{"formula": "Cd3Hg3SeTe5", "sg": "Pmm2", "xc": "r²SCAN+D4", "remark": "doubtful: the gap is so narrow that the bands may be inverted", "electron effective mass [mₑ]": 0.02}
{"formula": "CsSrCl3", "sg": "P4/mbm", "xc": "DFT-PBEsol", "volume [Å3/atom]": 34.3}
{"formula": "CrAg3Te4", "sg": "P-43m", "xc": "PET-OMat-S (machine-learned potential)", "isotropic aggregate V_P [km s⁻¹]": 2.810, "speed of sound (shear waves, polycrystal) [km s⁻¹]": 1.642, "Debye temperature from elastic wave velocities [K]": 165.6}
{"formula": "TiNbSiC", "sg": "P-6m2", "xc": "PET-OMat-S (machine-learned potential)", "formation energy per atom [eV per atom]": -0.71}
{"formula": "Rb2LiAlF6", "sg": "Fm-3m", "xc": "DFT-r2SCAN", "calculated direct gap E_g,dir [eV]": 8.658}
{"formula": "LaNiB2", "sg": "Amm2", "xc": "DFT-PBEsol", "formation energy per atom [eV per atom]": -0.23}
{"formula": "TiNbVBi", "sg": "I4/mmm", "case": "-0.5% biaxial strain in the (100) plane", "xc": "r²SCAN+SOC", "D(E) averaged from about 0.2 eV below to about 0.2 eV above E_F [states/eV per atom]": 0.717}
{"formula": "Ta2WRu", "sg": "Fm-3m", "xc": "DFT-PBEsol", "remark": "doubtful", "D(E) averaged from about 0.2 eV below to about 0.2 eV above E_F [states/eV per atom]": 0.474, "average Fermi velocity [10⁵ m/s]": 3.209}